DFT-r2SCAN gives a neutral vacant Zn site (site 4 of 4) in ordered ZnS0.75Te0.25 in R3m, #160 (32 atoms per supercell) (remark: doubtful) a net spin moment of the cell of 0.222 μB and a largest spin moment on one atom of 0.085 μB. WC gives In on the Mg site in ordered Mg0.25Zn0.75S in Pmm2, #25 (substitution level 1/4) a net spin moment of the cell of 0.926 μB and a largest spin moment on one atom of 0.294 μB. DFT-r2SCAN gives N on the O site (next to 2 Ge and 1 Ti) in TiGeO4 in Pmc2_1, #26 (substitution level 1/16) a net spin moment of the cell of 1 μB and a largest spin moment on one atom of 0.702 μB. vdW-DF2 gives Bi on the Sn site in Ag2HgSnS4 in Pmn2_1, #31 (substitution level 1/4) a net spin moment of the cell of 0.965 μB and a largest spin moment on one atom of 0.121 μB. rVV10 predicts that a neutral W-on-Te antisite defect in WMo2S5Te in P3m1, #156 (36 atoms per supercell) has a net spin moment of the cell of 1.98 μB and a largest spin moment on one atom of 0.814 μB. DFT-HSE06 gives a neutral O vacancy (next to 1 Hf and 2 V) in V4HfTiO10 in Amm2 (48-atom cell) (remark: doubtful: two programs disagree under PBEsol) a net spin moment of the cell of 24 μB. r2SCAN+D3(BJ)-ATM gives W on the Ge site in wurtzite-stannite Cu2ZnGeS4 in Pmn2_1, #31 (substitution level 1/4) a net spin moment of the cell of 2 μB and a largest spin moment on one atom of 1.087 μB. DFT-r2SCAN predicts that Sc on the Ca site in orthorhombic CaF2 (substitution level 1/8) has a net spin moment of the cell of 1 μB and a largest spin moment on one atom of 0.631 μB. MS0 predicts that a neutral vacant I site (site 2 of 2) in Na2LaTlI6 in R3, #146 (30 atoms per supercell) has a net spin moment of the cell of 1 μB and a largest spin moment on one atom of 0.198 μB. r2SCAN+D3(BJ) gives P substituting for Se (site 1 of 3) in ZrSn4S7Se3 in P3m1 (1 in 9) (remark: doubtful: the moment doesn't fit the electron count, so bands are partly filled on this k-mesh) a net spin moment of the cell of 0.750 μB and a largest spin moment on one atom of 0.221 μB. TASK predicts that a neutral vacant Cr site in Mn2Cr3FeO8 in R-3m, #166 (28 atoms per supercell) (remark: doubtful: the moment doesn't fit the electron count, so bands are partly filled on this k-mesh) has a net spin moment of the cell of 2.109 μB and a largest spin moment on one atom of 4.498 μB. DFT (LDA) predicts that W on the Sc site in CsCl-type ScCo (substitution level 1/16) (remark: doubtful: the moment doesn't fit the electron count, so bands are partly filled on this k-mesh) has a net spin moment of the cell of 3.693 μB and a largest spin moment on one atom of 0.327 μB.